We ran r2SCAN on r2SCAN+rVV10 geometries on a surface Mo atom (bonded to O and 10 Mo, and to C of the adsorbate; 1.0 Å below the adsorbate-free surface's top heavy atom; one of 2 alike) beside reacted Mo(CO)6 (split into C5MoO5 (on Mo and O) and CO (on Mo)) on Mo(110), with half a layer of O in threefold hollows (2×1) (coverage 0.89 per nm²) (remark: other products may be lower) and found that its Bader atomic charge q(Mo) in the electronic ground state is 0.59 e, its Bader charge of Mo with the core hole (hole charge included) is 0.14 e and its range (max − min) of Mo 3d5/2 shifts over like atoms in the initial-state approximation is 0.08 eV.